First-principles data

DFT-HSE06 predicts that BaCu₂SnS₄ (CBTS) (Ama2) has a calculated band gap of 1.99 eV. As measured, BaCu2SnS4 (phase not stated) has a band gap of 2.0 eV (approximate experimental value). DFT-HSE06 gives Tm₂S₃ (thulium(III) sulfide) (Fddd) a density of 5.83 g/cm³. When Tm2S3 (novel type) is measured, the density is 6.06 g/cm³ (after shock compression). DFT-r2SCAN gives YMgSn (I4/mmm) a shear modulus of 42 GPa and a Young's modulus of 103 GPa. DFT-r2SCAN predicts that BaNb2P2 (I4/mmm) has a density of 5.72 g/cm³, a cohesive energy of 5.34 eV/atom and a states at Fermi level of 0.42 per eV per atom. DFT-PBE gives LuSCl (Pmmn) a calculated least direct gap of 2.92 eV. DFT-r2SCAN predicts that Nb₂OsSb₇ (I4/mmm) has a volume of 22.9 Å³ per atom. r2SCAN+U gives MnF₂ (manganese(II) fluoride) (P3̄1m) a density of 3.99 g/cm³ and an energy above competing phases of 31 meV/atom. Experimentally, MnF2 (tetragonal, P42/mnm) has a density of 3980 kg/m³ (298 K). r2SCAN+rVV10 predicts that LuCuSe₂ (P2₁/c) has an energy of formation of -1.33 eV per atom.